Computed values

- OH-terminated amorphous Al2O3 (7.2 OH nm⁻²), reaction OH* + OctSH → C8H17S* + H2O (OctSH = 1-octanethiol), surface cell area 2.22 nm², p = 10 Pa: transition-state theory on ωB97M-V//r2SCAN+rVV10 (remark: r2SCAN+rVV10 missed its lab check on sticking probabilities; a lower path may exist; one patch of a glass that a learned potential made; the slab has a lower form) Arrhenius activation energy of the surface reaction starting from the adsorbed state at 250 °C 1.18 eV, log10 of the rate constant from the adsorbed state in s⁻¹ at 250 °C 0.7, base-10 logarithm of the reverse rate coefficient in s⁻¹ at 250 °C 10.5, log10 of the probability of reaction per gas-surface collision at 250 °C -6.6
- clean W(110) surface, reaction Mo(C6H6)2 → C12H11Mo* + H* (by C-H scission) at a full inhibitor layer of bis(dimethylamino)dimethylsilane (bound by SiMe2(NMe2)2 → SiC4H12N* + C2H6N*; 1.3 per nm²), surface cell area 1.48 nm², p = 10 Pa: transition-state theory on r2SCAN+rVV10 (remark: not checked against measurements; the inhibitors move aside, over an unknown barrier; with estimated vibrations) Arrhenius activation energy of the surface reaction starting from the adsorbed state at 250 °C 0.76 eV, log10 A (s⁻¹), reaction from the adsorbed state, 250 °C 11.9, log10 of the rate constant from the adsorbed state in s⁻¹ at 250 °C 4.6, base-10 logarithm of the reverse rate coefficient in s⁻¹ at 250 °C 7.3
- methylated amorphous SiO2 as a model for SiOCH, with 2.8 Si–CH3 nm⁻² and 1.4 OH nm⁻², reaction O-H* + MoOCl4 → O-MoOCl3* + HCl, surface cell area 1.45 nm², p = 10 Pa: transition-state theory on optB88-vdW//r2SCAN+rVV10 (remark: r2SCAN+rVV10 missed its lab check on sticking probabilities; one patch of a glass that a learned potential made; the slab may have a lower form) Arrhenius activation energy of the surface reaction starting from the adsorbed state at 250 °C 0.55 eV, log10 of the rate constant from the adsorbed state in s⁻¹ at 250 °C 7.3, base-10 logarithm of the reverse rate coefficient in s⁻¹ at 250 °C 8.8, log10 of the probability of reaction per gas-surface collision at 250 °C -2.8
- non-crystalline Si3N4 with 4.3 surface NH2 and 4.3 surface NH per square nanometer, reaction [C5H9O2]* + MoCl5 → Cl* + [C5H9O2]MoCl4 at a full inhibitor layer of pivalic acid (bound by tBuCOOH + NH2* → C5H9O2* + NH3; 3.4 per nm²), surface cell area 1.16 nm², p = 10 Pa: transition-state theory on rev-vdW-DF2//r2SCAN+rVV10 (remark: not checked against measurements; from a constrained structure, not a true saddle; its edge-sharing tetrahedra may be unusually reactive; one patch of a glass that a learned potential made; the slab has a lower form; with estimated vibrations) Arrhenius activation energy of the surface reaction starting from the adsorbed state at 400 °C 5.57 eV, log10 of the rate constant from the adsorbed state in s⁻¹ at 400 °C -31.1, log10 of the probability of reaction per gas-surface collision at 400 °C -45.0
- bare Cu(111), reaction SiMe2(C2H4CF3)(NMe2) → C7H15F3NSi* + H* (by C-H scission; SiMe2(C2H4CF3)(NMe2) = (dimethylamino)dimethyl(3,3,3-trifluoropropyl)silane), 0.88 nm² cell, gas at 10 Pa: transition-state theory on r2SCAN+rVV10 (remark: this method missed its lab check on sticking probabilities; crowded by its periodic images) Arrhenius activation energy of the surface reaction starting from the adsorbed state at 250 °C 0.89 eV, log10 A (s⁻¹), reaction from the adsorbed state, 250 °C 13.4, log10 of the rate constant from the adsorbed state in s⁻¹ at 250 °C 4.8, base-10 logarithm of the reverse rate coefficient in s⁻¹ at 250 °C 10.4, log10 of the probability of reaction per gas-surface collision at 250 °C -4.2
- OH-terminated amorphous HfO2 (6.7 OH nm⁻²), reaction C3H9OSi* + H2O → C3H10OSi + OH* at a full inhibitor layer of chlorotrimethylsilane (bound by SiMe3Cl + H* → SiC3H9* + HCl; 2.5 per nm²), surface cell area 1.19 nm², p = 10 Pa: transition-state theory on r2SCAN+rVV10 (remark: this method missed its lab check on layers' densities and losses; one patch of a glass that a learned potential made) Arrhenius activation energy of the surface reaction starting from the adsorbed state at 250 °C 0.97 eV, log10 A (s⁻¹), reaction from the adsorbed state, 250 °C 12.4, log10 of the rate constant from the adsorbed state in s⁻¹ at 250 °C 3.0, base-10 logarithm of the reverse rate coefficient in s⁻¹ at 250 °C 9.5, E_a for desorption of the gaseous product (Arrhenius, 250 °C) 0.55 eV, log₁₀ of the Arrhenius prefactor for desorption of the gaseous reaction product, in s⁻¹, at 250 °C 17.2
- bare Ru(0001), reaction Ta(NMe2)5 → C10H29N5Ta* + H* (by C-H scission; Ta(NMe2)5 = pentakis(dimethylamido)tantalum) at a full inhibitor layer of aniline (bound by aniline → C6H6N* + ½ H2; 1.9 per nm²), less one molecule per cell,, 1.57 nm² cell, gas at 10 Pa: transition-state theory on r2SCAN+rVV10 (remark: not checked against measurements; with estimated vibrations) Arrhenius activation energy of the surface reaction starting from the adsorbed state at 250 °C 0.24 eV, log10 A (s⁻¹), reaction from the adsorbed state, 250 °C 9.6, log10 of the rate constant from the adsorbed state in s⁻¹ at 250 °C 7.2, base-10 logarithm of the reverse rate coefficient in s⁻¹ at 250 °C 3.3, log10 of the probability of reaction per gas-surface collision at 250 °C -0.4